Cu<sub>4</sub>WTi<sub>5</sub> (P4/mmm) | MACE-MPA-0 (machine-learned potential) | volume per atom 14.9 Å³ per atom
Pb5SSe3Te (I4mm) | DFT-r2SCAN | cell parameter a 4.394 Å | unit cell dimension c 31.43 Å | volumetric mass density 7.838 g/cm3 | avg. NN distance r<sub>NN</sub> 2.956 Å